DFT results

Formula; Space group; System; Method; Remark; Result
the reaction CuO(hfac)* → Cu(hfac)* + O* on Cu(111); -; hfac: hexafluoroacetylacetonate; optB88-vdW//rev-vdW-DF2; this method puts whole depositions too far uphill; reaction energy (each species adsorbed separately) 0.21 eV
interstitial H in a heterostructure of amorphous SiO2 between TiN(001) electrodes carrying 1.7 extra O per square nanometre; -; 2.0 angstrom from the electrode's outer atomic plane at interface no. 1, 8.6×10¹³ per square centimetre; LAK; "one site in one model; only its sign was checked against measurements"; shift of the electron barrier (positive if the effective work function rises) 0.26 eV
one Ir atom on free-standing monolayer GaS with one S vacancy in the upper face; -; -; RPBE on r2SCAN+rVV10 geometries; the same calculation in r2SCAN+rVV10 missed its lab check; "binding energy (at its deepest site, against the free atom, positive if bound) 6.71 eV; energy relative to an adatom on the pristine sheet (at its deepest site) -4.05 eV"
bare W(110); -; "reaction [C4H12NSi]* + MoCp2H2 → H* + [C4H12NSi]MoH(C5H5)2* (MoCp2H2 = bis(cyclopentadienyl)dihydridomolybdenum) at a full inhibitor layer of bis(dimethylamino)dimethylsilane (bound by SiMe2(NMe2)2 → SiC4H12N* + C2H6N*; 1.3 per nm²), 1.48 nm² cell"; rev-vdW-DF2//r2SCAN+rVV10; "not checked against measurements; from a constrained structure, not a true saddle"; "transition-state energy (relative to the separated reactants) 2.23 eV; activation barrier (from the adsorbed state) 2.83 eV"
cubic ZnTe (zinc telluride); F-43m; Mg substituting for Zn; HSE06 hybrid DFT; -; "distance from the Mg atom to its nearest neighbour, Te (charge 0) 2.71 Å; displacement of the Mg atom from the lattice site (charge 0) 0.02 Å"
wz-GaN with a cation-site Sc concentration of 16.7%; -; stress-free, Ga40Sc8N48 SQS supercell, one configuration, monodomain; r2SCAN+rVV10; not checked against measurements; "elastic constant C11 318 GPa; elastic constant C12 140 GPa; elastic constant C13 116 GPa; elastic constant C33 310 GPa; elastic constant C44 84 GPa"
fluorinated α-Al2O3(0001), with 15.3 F per nm²; -; reaction Al* + 3 F* + CH4(g) → Al vacancy + AlF2(CH3)(g) + HF(g) at a top Al atom (originally bonded to 3 O and 3 F), 1.37 nm² cell; HSE06-D3(BJ)//r2SCAN+rVV10; r2SCAN+rVV10 missed its lab check on which materials etch; overall reaction energy per atom removed 6.23 eV
clean ruthenium (0001) surface; -; "(2,4-dimethylpentadienyl)(ethylcyclopentadienyl)ruthenium adsorbed on a full inhibitor layer of (dimethylamino)trimethylsilane (bound by SiMe3(NMe2) → SiC5H14N* + ½ H2; 1.9 per nm²), less one molecule per cell,, cell footprint 1.57 nm²"; transition-state theory on r2SCAN+rVV10; "not checked against measurements; with estimated vibrations"; "Arrhenius activation energy of molecular desorption (250 °C) 1.32 eV; log10 of the prefactor of molecular desorption in s⁻¹ (250 °C) 18.9; log10 of the rate constant of molecular desorption in s⁻¹ (150 °C) 3.1; log10 of the rate constant of molecular desorption in s⁻¹ (250 °C) 6.2; log10 of the rate constant of molecular desorption in s⁻¹ (350 °C) 8.2"
P21/c monoclinic phase of Hf0.5Zr0.5O2 with Y dopants on 9.38% of cation sites and P co-dopants on 9.38%; -; 0 GPa, Hf13Zr13Y3P3O64 quasirandom supercell, single configuration; DFT (PBEsol); a more distorted form of the stress-free monoclinic phase is lower; "mean static permittivity (at fixed strain) 19.2; lowest principal static permittivity (at fixed strain) 17.2; middle principal static permittivity (at fixed strain) 18.2; highest principal static permittivity (at fixed strain) 22.1"
the gas-phase ion-pair formation e⁻ + MoCl2 → MoCl⁺ + Cl⁻ + e⁻; -; -; CCSD(T)//ωB97X-D3(BJ); not checked against measurements; thermochemical threshold energy at 0 K 8.53 eV
amorphous InGaZnO4 of low density (4.75 g/cm³); -; O atom (bonded to 2 In and 2 Zn at 1.99 to 2.20 Å), defect-free, quenched sample 5; HSE06 on r2SCAN geometries; "such values missed their lab check; a learned potential made the glass"; quadrupole coupling C_Q of ¹⁷O -2.67 MHz
gaseous AlF3(NMe3); -; -; PBE0-D3(BJ); -; "Al-F distance (centre to ligand) 1.661 Å; Al-N distance (centre to ligand) 1.984 Å; intrinsic atomic orbital charge on the central Al 1.61 e; Bader charge on the central Al 2.56 e"
the reaction Mo(cyclo[CCHCHCHCH])* → Mo* + cyclo[CCHCHCHCH]* on Si-terminated tetragonal MoSi2(112); -; -; harmonic transition-state theory on RPBE//rev-vdW-DF2; -; "log10 of the forward rate constant in s⁻¹ (200 °C) -15.6; log10 of the forward rate constant in s⁻¹ (300 °C) -10.4; log10 of the forward rate constant in s⁻¹ (400 °C) -6.7; log10 of the backward rate constant in s⁻¹ (300 °C, per site at unit coverages) 8.2"
orthorhombic Ni2Si (dinickel silicide); Pnma; -; r2SCAN + defect scattering theory; not checked against measurements; "residual resistivity per at.% of excess Ni (dilute limit, with Ni on Si's site as the compensating defect) 18.8 μΩ cm; residual resistivity per at.% of excess Si (dilute limit, with Ni vacancy as the compensating defect, at the 4c Ni site whose nearest neighbor is Si at 2.29 Å) 30.0 μΩ cm"
a free-standing (011) film of 8 cation layers cut from polar orthorhombic (Pca21) ZrO2; -; polar axis c, at +1.5% biaxial strain, with 1 × (OH⁻ added on the positive face and H⁺ added on the negative face) per 39 Å² cell; HSE06 on r2SCAN+rVV10 geometries; "not checked against measurements; rough, as the bare film leaves this phase"; energy change from the bare film (per pair of charges put on the faces, taking up H2O, negative if favorable) -0.551 eV
formation of CH3CH2OH and Si(OH)4 from Si(OH)3(OCH2CH3) and H2O in aqueous solution; -; un-ionized molecules at 1 M in pure water, without explicit solvation; DLPNO-CCSD(T)/CBS//B3LYP-D4 plus ωB97M-V/SMD solvation; checked against only a few measurements; Gibbs energy of reaction at 25 °C -8.7 kJ/mol
clean NiAl(110) surface; -; "surface Al atom (bonded to 6 Ni and 4 Al, and to Cl of the adsorbate; level with the adsorbate-free surface's top heavy atom; one of 3 alike) beside reacted PCl3 (split into P (on Al and Ni) and 3 × Cl (on Al and Ni)), adsorbate coverage of 1.08 per nm²"; PBEsol ΔSCF on r2SCAN+rVV10 geometries; "its lab check passed, but had no case like this; other products may be lower"; core-level Al 2p3/2 binding-energy shift (relative to the substrate's own line) 0.37 eV
adsorbate-free Ir(111); -; "C atom (in CH3In; bonded to 3 H and In) of reacted InMe3 (split into CH3In (on Ir) and 2 × CH3 (on Ir)), adsorbate coverage of 0.98 per nm²"; RPBE ΔSCF on r2SCAN+rVV10 geometries; "not checked against measurements; other products may be lower; a charge-transfer final state, so the main line may lie higher"; core-level C 1s binding-energy shift (relative to C bonded to 3 H and In in gaseous InMe3, after adding the adsorbate-free surface's work function) -0.25 eV
splitting of chemisorbed SiI3CH3 into adsorbed SiI2CH3 and an iodine adatom on Si-terminated NbSi2(10-12); -; -; rev-vdW-DF2; "this method missed its lab check; an adsorbed state has a lower form, perhaps behind a barrier"; activation barrier from the adsorbed reactant 0.20 eV
amorphous In-Ga-Zn oxide (In:Ga:Zn = 5:1:6); -; "O atom (neighbours Ga at 1.84 Å (which has 4 O), Zn at 1.93 Å (4 O), In at 2.10 Å (3 O); 3.16 Å from the defect) at an O vacancy holding two H (charge +1; as one H on metal and a hydroxyl; the missing O was bonded to 2 In and 1 Ga; nearest metals Ga at 1.9 Å, In at 2.4 Å, In at 2.5 Å, Zn at 3.2 Å and Zn at 3.7 Å)"; r2SCAN meta-GGA; "a learned potential made the glass; this form is never the stable one in HSE06"; "net s spin on the atom (in its PAW sphere) 0.008 electrons; net p spin on the atom (in its PAW sphere) 0.048 electrons"
a free-standing (101) film of 8 cation layers cut from polar orthorhombic (Pca21) Hf0.5Zr0.5O2; -; polar axis c, Hf and Zr in alternate planes, at +3% biaxial strain, with 1 × (OH⁻ added on the positive face and H⁺ added on the negative face) per 39 Å² cell; r2SCAN+rVV10; not checked against measurements; "mean cation Bader charge in cation layer 7 (counted from the polarization's positive face) 2.67 e; mean cation Bader charge in cation layer 8 (counted from the polarization's positive face) 2.59 e"
the reaction MoH2Cp2(g) + 20/3 O3(g) → Mo(s) + 10 CO2(g) + 6 H2(g); -; -; ωB97M-V with measured sublimation enthalpies; this method missed its lab check; reaction enthalpy at 298 K -55.42 eV
clean Mo(110) surface versus an a-TiO2 surface with 4.1 OH groups per nm²; -; initial uptake of bis(ethylbenzene)molybdenum with no inhibitor, precursor partial pressure 10 Pa; transition-state theory on r2SCAN+rVV10 (no better than guessing on published processes); "this method missed its lab check on sticking probabilities; first steps on ideal surfaces, not a film's selectivity; one patch of a glass that a learned potential made; the limits are for a further step that takes 1 s or no time; this approach missed its lab check on selectivity; uptake on Mo(110) may be too high; uptake on TiO2 may be too low"; "lower limit of log10 of the uptake rate on Mo(110) over that on TiO2 (250 °C) 0.0; lower limit of log10 of the uptake rate on Mo(110) over that on TiO2 (350 °C) 4.8; upper limit of log10 of the uptake rate on Mo(110) over that on TiO2 (250 °C) 7.8; upper limit of log10 of the uptake rate on Mo(110) over that on TiO2 (350 °C) 9.7"
gaseous W(NtBu)2⁻; -; doublet, anion of: bis(tert-butylimido)tungsten; r2SCAN-D4//ωB97X-D3(BJ); -; electronic energy of the quartet relative to the doublet 0.18 eV